Simulation summary

Q: What does TASK give for a Se vacancy decorated with N near the amorphous Al2O3/monolayer WSe2 interface (1.6 Å into the monolayer WSe2 from interface 1) (remark: one site in one model; includes a wider rearrangement of the stack; the same calculation in HSE06 missed its lab check)?
A: The transition level above valence band of monolayer WSe2 (0/-1) is 0.47 eV.